Calculated properties

amorphous In-Ga-Zn-O (In:Ga:Zn = 1:3:6), Zn atom (bonded to 4 O; to 5 O without the defect; 2.69 Å from the defect) at interstitial H (charge -1; as a hydroxyl; nearest metals Ga at 2.5 Å, Zn at 2.7 Å, Ga at 2.8 Å, Zn at 2.9 Å and In at 2.9 Å) by HSE06 on r²SCAN geometries (remark: such values missed their lab check; a learned potential made the glass; metals trap two of the electrons, and in HSE06 such forms are almost never as stable as charge +1; includes a lasting rearrangement of the glass) => ⁶⁷Zn C_Q -27.2 MHz
amorphous GaZnO_x (Ga/Zn = 1/2), Zn atom (bonded to 3 O; to 4 O without the defect; 2.18 Å from the defect) at an O vacancy (charge 0; the missing O was bonded to 1 Ga and 3 Zn; nearest metals Zn at 1.5 Å, Ga at 1.7 Å, Zn at 2.2 Å, Zn at 2.2 Å and Zn at 3.3 Å) by LAK on r²SCAN geometries (remark: such values missed their lab check; a learned potential made the glass) => ⁶⁷Zn C_Q 29.1 MHz
amorphous In-Zn oxide (In:Zn = 1:5), Zn atom (bonded to 4 O; 3.40 Å from the defect) at an O vacancy holding one H (charge +1; as H on metal; the missing O was bonded to 4 Zn; nearest metals Zn at 1.9 Å, Zn at 2.0 Å, Zn at 2.2 Å, Zn at 2.3 Å and Zn at 2.7 Å) by HSE06 on r²SCAN geometries (remark: such values missed their lab check; a learned potential made the glass; the sign means little, as η is near 1) => ⁶⁷Zn C_Q -22.5 MHz
amorphous In-Ga-Zn-O (In:Ga:Zn = 2:3:1), Zn atom (bonded to 4 O; 2.58 Å from the defect) at an O vacancy with one H 5.5 Å away (charge +1; as H on metal; the missing O was bonded to 1 In and 2 Ga; the metals nearest to the vacant site are Ga at 1.8 Å, Ga at 2.1 Å, In at 2.3 Å, Ga at 2.8 Å and Ga at 3.3 Å) by r2SCAN (remark: such values missed their lab check; a learned potential made the glass; the sign means little, as η is near 1) => ⁶⁷Zn C_Q 18.8 MHz, EFG asymmetry parameter η 0.93
amorphous In-Ga-Zn-O (In:Ga:Zn = 2:1:1), Zn atom (bonded to 4 O; to 5 O without the defect; 3.19 Å from the defect) at interstitial H (charge -1; as H on metal; nearest metals In at 1.8 Å, In at 1.9 Å, Zn at 2.7 Å, Zn at 3.0 Å and In at 3.2 Å) by r2SCAN (remark: such values missed their lab check; a learned potential made the glass; usually not the lowest form at this charge) => ⁶⁷Zn C_Q 30.2 MHz, EFG asymmetry parameter η 0.69
amorphous In-Ga-Zn-O (In:Ga:Zn = 10:1:1), Zn atom (bonded to 4 O at 1.90 to 2.03 Å), defect-free, melt-quenched sample 7 by HSE06 on r²SCAN geometries (remark: such values missed their lab check; a learned potential made the glass) => ⁶⁷Zn C_Q 14.2 MHz
amorphous GaZnO_x (Ga/Zn = 1/5), Zn atom (bonded to 4 O; 3.49 Å from the defect) at interstitial H (charge -1; as H on metal; nearest metals Zn at 1.7 Å, Zn at 1.7 Å, Zn at 2.2 Å, Zn at 2.8 Å and Zn at 3.4 Å) by HSE06 on r²SCAN geometries (remark: such values missed their lab check; a learned potential made the glass; usually not the lowest form at this charge; the sign means little, as η is near 1) => ⁶⁷Zn C_Q 19.7 MHz
amorphous In-Ga-Zn-O (In:Ga:Zn = 5:1:6), Zn atom (bonded to 5 O; to 6 O without the defect; 2.67 Å from the defect) at an O vacancy holding one H (charge +1; as H on metal; the missing O was bonded to 2 In and 2 Zn; nearest metals In at 1.8 Å, In at 2.1 Å, Zn at 2.4 Å, Zn at 2.7 Å and Zn at 2.9 Å) by HSE06 on r²SCAN geometries (remark: such values missed their lab check; a learned potential made the glass; includes a lasting rearrangement of the glass) => ⁶⁷Zn C_Q -20.9 MHz
amorphous InZnO_x (In/Zn = 1/3), Zn atom (bonded to 4 O; 2.99 Å from the defect) at an O vacancy holding one H (charge -1; as H on metal; the missing O was bonded to 1 In and 3 Zn; nearest metals In at 1.5 Å, Zn at 1.8 Å, Zn at 1.9 Å, Zn at 2.2 Å and In at 3.3 Å) by r2SCAN (remark: such values missed their lab check; a learned potential made the glass; it may ionize in a larger cell; metals trap two of the electrons, and in HSE06 such forms are almost never as stable as charge +1) => ⁶⁷Zn C_Q -26.7 MHz, EFG asymmetry parameter η 0.80
amorphous InGaZnO4 (cooled at 3 K/ps), Zn atom (bonded to 5 O; 3.84 Å from the defect) at an O vacancy holding one H (charge -1; as H on metal; the missing O was bonded to 1 In, 1 Ga and 1 Zn; nearest metals Ga at 1.6 Å, In at 1.9 Å, Zn at 1.9 Å, Ga at 3.2 Å and In at 3.5 Å) by r2SCAN (remark: such values missed their lab check; a learned potential made the glass; metals trap two of the electrons, and in HSE06 such forms are almost never as stable as charge +1; includes a lasting rearrangement of the glass) => ⁶⁷Zn C_Q -35.6 MHz, EFG asymmetry parameter η 0.76
amorphous In-Ga-Zn-O (In:Ga:Zn = 2:1:3), Zn atom (neighbours O at 1.91, 1.93, 1.99 and 2.01 Å; nearest metal Zn at 2.95 Å; 3.49 Å from the defect) at an O vacancy (charge +2; the missing O was bonded to 2 In and 2 Zn; nearest metals Zn at 1.8 Å, In at 2.6 Å, Zn at 2.6 Å, In at 2.7 Å and In at 3.4 Å) by r2SCAN (remark: such values missed their lab check; a learned potential made the glass; includes a lasting rearrangement of the glass) => ⁶⁷Zn C_Q -21.4 MHz, EFG asymmetry parameter η 0.31
amorphous In-Ga-Zn oxide (In:Ga:Zn = 1:1:4), Zn atom (bonded to 4 O at 1.89 to 2.07 Å), defect-free, quenched sample 6 by r2SCAN (remark: such values missed their lab check; a learned potential made the glass; the sign means little, as η is near 1) => ⁶⁷Zn C_Q 22.4 MHz, EFG asymmetry parameter η 0.99